Q: What does r²SCAN give for Ag diffusion along the Σ5 (310)[001] symmetric tilt grain boundary in fcc Au (remark: this method missed its lab check; may depend on the cell's width)?
A: The activation energy including any defect formation (along [1-30]) is 0.75 eV, the activation energy in the easiest direction minus the bulk's is -0.28 eV and the activation energy in the easiest direction minus the bulk's, plus the segregation energy is -0.31 eV.

Task: estimate the PBEsol result for grain boundary diffusion of Al along the Σ5 (210)[001] symmetric tilt grain boundary in fcc Cu (remark: the same calculation in r2SCAN missed its lab check).
Answer: activation energy including any defect formation (along [001]) 0.88 eV, activation energy including any defect formation (along [1-20]) 0.88 eV, activation energy in the easiest direction minus the bulk's -1.10 eV and activation energy in the easiest direction minus the bulk's, plus the segregation energy -1.30 eV

Q: What does RPBE give for grain boundary diffusion of S along the Σ5 (310)[001] symmetric tilt grain boundary in fcc Ag (remark: the same calculation in r2SCAN missed its lab check)?
A: The activation energy including any defect formation (along [001]) is 0.36 eV.

Task: estimate the RPBE result for Ti self-diffusion in bulk hcp Ti (remark: the same calculation in r2SCAN missed its lab check).
Answer: activation energy including any defect formation 2.68 eV

Q: What does r²SCAN give for Al self-diffusion along the Σ11 (332)[1-10] symmetric tilt grain boundary in fcc Al (remark: this method missed its lab check)?
A: The activation energy including any defect formation (along [1-10]) is 0.93 eV and the activation energy including any defect formation (along [11-3]) is 1.24 eV.

Q: What does RPBE give for grain-boundary diffusion of B along the Σ11 (113)[1-10] symmetric tilt boundary of fcc Rh (remark: the same calculation in r2SCAN missed its lab check)?
A: The activation energy including any defect formation (along [1-10]) is 1.81 eV, the activation energy including any defect formation (along [33-2]) is 2.13 eV, the activation energy in the easiest direction minus the bulk's is -0.24 eV and the activation energy in the easiest direction minus the bulk's, plus the segregation energy is -0.99 eV.

Q: What does PBEsol give for W self-diffusion along the Σ7 (321)[-111] symmetric tilt grain boundary in bcc W (remark: the same calculation in r2SCAN missed its lab check)?
A: The activation energy including any defect formation (along [-111]) is 2.95 eV, the activation energy including any defect formation (along [1-45]) is 3.91 eV and the activation energy in the easiest direction minus the bulk's is -2.19 eV.

Q: What does PBEsol give for Cl diffusion along the Σ3 (112)[1-10] symmetric tilt grain boundary in bcc Mo (remark: the same calculation in r2SCAN missed its lab check)?
A: The activation energy including any defect formation (along [1-10]) is 2.47 eV, the activation energy including any defect formation (along [11-1]) is 2.50 eV, the activation energy in the easiest direction minus the bulk's is -0.69 eV and the activation energy in the easiest direction minus the bulk's, plus the segregation energy is -1.19 eV.